glassy Si$_4$O$_5$N$_2$, one triplet O2 molecule, one simulation cell's bottleneck, Si6N1O5 ring, centered 2.01 Å from the closest atom of the pristine glass, closest contact O···O = 2.48 Å by r2SCAN+rVV10 (remark: a learned potential made the glass; the search can miss sites where the gas takes an electron or reacts) → distance covered in the barrier-crossing hop 7.1 Å, largest shift in position of a glass atom from before to after the hop 0.1 Å, diffusion barrier of that individual hop from its less stable site, with coarser settings 1.32 eV, diffusion barrier of that individual hop from its more stable site, with coarser settings 1.50 eV
the gas-phase dissociative ionization e⁻ + MgF(NH2) → MgF + NH2⁺ + 2 e⁻ by PBE0-D3(BJ)//ωB97X-D3(BJ) (remark: not checked against measurements) → thermodynamic energy threshold E$_{thr}$ at 0 K 14.42 eV
bimolecular oxidative-addition reaction between Co(CO)$_2$(NO)(g) and NH$_3$(g) producing CoH(NH$_2$)(CO)$_2$(NO)(g) by ωB97X-D3(BJ) → length of the reacting N–H bond in the second reactant 1.01 Å, Mayer's bond order for the reacting nitrogen-hydrogen bond in the second-listed reactant 1.00, Hirshfeld atomic charge q(N) in the second reactant -0.33 e
β-Si$_3$N$_4$(0001) terminated with 6.0 NH$_2$ and 6.0 NH groups per nm², reaction N-SiH2I* + N → N-SiHI* + NH (hydrogen abstraction by a radical; following N-H* + SiH2I2 → N-SiH2I* + HI; the grafted Si is bonded to one NH of the surface), calculated in a cell of 1.50 square nanometers by HSE06-D3(BJ)//r2SCAN+rVV10 (remark: not checked against measurements) → activation energy from the adsorbed state 0.43 eV, transition-state energy relative to the separated reactants 0.35 eV, reverse barrier from the adsorbed products 0.37 eV, effective activation barrier E$_{eff}$ (maximum height of any state above any preceding state, desorption included) 0.43 eV
gaseous [AlEtCl2]2 by PBE0-D3(BJ) → permanent dipole moment 0.01 D, HOMO level -8.05 eV, calculated frontier orbital energy gap 7.46 eV, ZPE 361.1 kJ mol⁻¹, molar entropy under standard conditions of pressure, 298 K 533 J/(mol K), harmonic wavenumber of the most intense infrared absorption 507 cm^-1
hexagonal molybdenum phosphide (MoP) (P$\bar{6}$m2), freestanding 0.8 nm (0001) film, 5-atomic-layer slab, Mo termination on both surfaces, ordered Cl overlayer adsorbed on the upper one at a coverage of 5.5 atoms/nm², 300 K, current ∥ [11$\bar{2}$0] by PBEsol + non-self-consistent spin-orbit coupling on rescaled r2SCAN geometries (remark: not checked against measurements; the adsorbed atoms are so close that they probably repel and overlap) → width-normalised Sharvin conductance G$_{Sh}$/W 7.22 G₀/nm, G$_{ballistic}$/A 0.709 ×10¹⁵ S/m², bulk-normalized ballistic conductance per area 1.13, relative conductivity σ/σ$_{bulk}$ (constant-τ approximation, same τ for both) 0.475
Cl-loss channel forming MoClBr⁻ in DEA to gaseous MoCl$_2$Br by B2GP-PLYP-D3(BJ)//ωB97X-D3(BJ) (remark: not checked against measurements) → thermodynamic energy threshold E$_{thr}$ at 0 K 1.52 eV
gaseous Si(vinyl)F3, name: trifluoro(vinyl)silane by B2GP-PLYP-D3(BJ)//ωB97X-D3(BJ) (remark: not checked against measurements; the ion is at best metastable; a dipole-bound anion wouldn't show in this basis) → adiabatic electron affinity -0.16 eV
isolated slab with 6 metal-atom layers built from bulk P42/nmc Hf$_{0.5}$Zr$_{0.5}$O$_2$ in the (101) orientation, orientation given in the axes of a 3.6 × 3.6 × 5.2 Å cell, Hf planes alternating with Zr planes, both faces clean by PBEsol on r2SCAN+rVV10 geometries (remark: not checked against measurements) → E$_{surf}$ (mean of both faces) 1.22 J/m2, energy difference E − E$_m$ (m: bulk monoclinic P21/c phase) 392.1 meV per cation, energy of the parent bulk crystal relative to the bulk monoclinic (P21/c) phase 106.6 meV per cation, abs(E$_{vac}$(top face) − E$_{vac}$(bottom face)) 0.02 eV
the aqueous cleavage of the Si-F bond of SiH(SiH3)2-F (a cluster model of silicon after a halogen's etch) by water (helped by HF), 3 further explicit waters, etchant at 1 mol/L, direct path with no adduct by LC-ωPBE-D3(BJ)/SMD//B3LYP-D4 (remark: this method missed its lab check; the change with temperature is unreliable) → log₁₀(k$_{TST}$/s⁻¹) per bond (80 °C, [etchant] = 1 M) 1.9
3C-SiC (F-43m) with In on 3.7% of the C sites (1.8×10²¹ cm⁻³), periodic array of neutral dopants, at the undoped r2SCAN lattice, no spin-orbit coupling by LAK on r2SCAN geometries (remark: not checked against measurements) → calculated mean energy of the second-lowest majority-spin impurity band in the gap (above the valence band edge) 1.96 eV, calculated bottom of the second-lowest majority-spin impurity band in the gap (above the valence band edge) 1.60 eV, calculated top of the second-lowest majority-spin impurity band in the gap (above the valence band edge) 2.31 eV, filling of the second-lowest majority-spin impurity band in the gap 98 %, share on In of the second-lowest majority-spin impurity band in the gap 31 %, projection of the second-lowest majority-spin in-gap impurity band onto the atoms adjacent to In 25 %
the reaction Ru(MeCp)* → Ru* + (MeCp)* on Ru(0001) by r2SCAN+rVV10//rev-vdW-DF2 (remark: this method puts whole depositions too far uphill) → energy change of the surface reaction, each species adsorbed on its own 0.01 eV
aqueous Si–Cl bond cleavage in SiCl$_3$-Cl by H2O with the assistance of HF, 3 additional explicit water molecules, 1 M etchant, associative mechanism by LC-ωPBE-D3(BJ)/SMD//B3LYP-D4 (remark: this method missed its lab check) → Gibbs free energy of the third intermediate (adduct) relative to the separated reactants at 25 °C 25.2 kJ mol⁻¹, ΔG‡ of TS4 (Si–Cl bond scission) measured from the separated reactants at 25 °C 28.2 kJ mol⁻¹, relative Gibbs energy of the post-reaction complex (25 °C, separated reactants as zero) -18.6 kJ mol⁻¹
gas-phase reaction Al(CH3)2F → Al(CH3)2 + F by a collision-limit estimate on ωB97M-V//PBE0-D3(BJ) with Lindemann falloff (remark: not checked against measurements) → log10(k$_{max}$ / s⁻¹) at 300 °C in 100 Pa N$_2$, with k$_{max}$ an upper bound on the rate constant -44.8
MgO (Fm-3m), B on Mg's site next to interstitial H, charge +2, Cs symmetry, local vibrational mode: the 2nd highest of 7, mainly a stretch of O-B by HSE06 at r2SCAN's lattice (remark: its lab check passed, but had no case like this) → harmonic frequency ω 1227 cm^-1
formation of Al(CH$_3$)$_2$* and CH$_3$* from Al(CH$_3$)$_3$* on the (111) facet of Rh already carrying 3.0 CH$_3$* per nm², 1.01 nm² of surface per periodic cell by harmonic transition-state theory on optB88-vdW//rev-vdW-DF2 (remark: the same calculation in rev-vdW-DF2 missed its lab check on clean surfaces' barriers; the layer rearranges into a higher form than its reference, and a lower one may exist; the search may have missed a lower arrangement of the layer; only an estimate, as no saddle converged; may be too fast, as any rise to the separated fragments isn't counted) → log10(k$_f$/s⁻¹) at 200 °C 12.8, log10(k$_f$/s⁻¹) at 300 °C 12.8, log10(k$_f$/s⁻¹) at 400 °C 12.9, log₁₀ of the reaction probability per gas-surface collision at 300 °C, without blocking by the layer 0.0
an O vacancy in amorphous In-Ga-Zn oxide (In:Ga:Zn = 5:1:6), 162-atom sample no. 6 by r2SCAN (remark: a learned potential made the glass; not checked against measurements; the RPA puts such levels lower in energy) → E$_{CBM}$ − ε(+2/0), each charge state in its own ground-state site -0.38 eV
ZnMe2 adsorbed on bare bixbyite In2O3(111), coverage 0.56 per nm², intact by RPBE-D3//r2SCAN+rVV10 (remark: not checked against measurements; at best metastable, as a reacted form is lower in r2SCAN+rVV10) → adsorption energy, defined as E(adsorbate/surface) − E(surface) − E(free adsorbate) -0.77 eV
monoclinic Ti$_7$P$_4$ (C2/m) by RPBE//rev-vdW-DF2 (remark: not checked against measurements) → E$_{form}$ (from solid Ti and black phosphorus) -1.12 eV/atom
germanium (Ge), substitutional Li, defect charge -1, spin moment 2 μ$_B$, phonon-electron scattering not included by PBEsol (partly with r2SCAN force constants) + T-matrix and Boltzmann transport (remark: the same calculation in r2SCAN missed its lab check on dopants that give free carriers; leaves out scattering by the defect's spin or reorientation; rough, as its electronic state depends on the k-points; the host's gap nearly or wholly closes in this functional; rough, as an atom is too loosely held to be harmonic) → lattice thermal conductivity at room temperature for a defect concentration of 1 × 10¹⁷ cm⁻³ 49.6 W m⁻¹ K⁻¹, κ$_L$ at room temperature with 1 × 10¹⁸ defects/cm³ 47.5 W m⁻¹ K⁻¹, lattice thermal conductivity at room temperature for a defect concentration of 1 × 10¹⁹ cm⁻³ 37.6 W m⁻¹ K⁻¹, lattice contribution to the thermal conductivity at room temperature with 1 × 10²⁰ defects per cm³ 18.9 W m⁻¹ K⁻¹
gas-phase reaction MoO2Cl2(CO) → MoO2Cl2 + CO by CCSD(T)//PBE0-D3(BJ) (remark: a ligand is only loosely held) → BDE_298 5.2 kJ mol⁻¹
Ru(C$_2$H$_5$)Cl$_3$_ads → Ru(C$_2$H$_4$)Cl$_3$_ads + H_ads on aluminum-terminated RuAl(100) by rev-vdW-DF2 (remark: this method missed its lab check) → forward activation barrier from the adsorbed reactant 1.48 eV
gas-phase dissociative electron attachment e⁻ + SiF(NMe2)3 → SiF(NMe2)2⁻ + NMe2 by B2GP-PLYP-D3(BJ)//ωB97X-D3(BJ) (remark: not checked against measurements) → thermodynamic energy threshold E$_{thr}$ at 0 K 3.11 eV
amorphous SiO2 between TaN(001) electrodes with 4.0 more O per nm², N atom (bonded to 6 Ta at 2.20 to 2.25 Å; 4.4 Å into the electrode from the electrode's outer plane) in a stack by r2SCAN ΔSCF (remark: atoms' shifts narrowly missed their lab check; one small model of the interface) → E$_B$(N 1s) relative to E$_F$, calibrated to one measured peak 398.06 eV, E$_B$(N 1s) − mean E$_B$(N 1s, electrode interior) 0.02 eV